Computed values

* amorphous InGaZnO4 generated with a cooling rate of 270 K/ps, Ga atom (bonded to 4 O; to 5 O without the defect; 2.34 Å from the defect) at an O vacancy (charge 0; the missing O was bonded to 1 In, 2 Ga and 1 Zn; nearest metals In at 1.2 Å, Ga at 1.7 Å, Ga at 2.3 Å, Zn at 2.6 Å and In at 3.6 Å): DFT-r2SCAN (remark: such values missed their lab check; a learned potential made the glass) ⁷¹Ga quadrupolar coupling constant C_Q 22.1 MHz, ηQ 0.86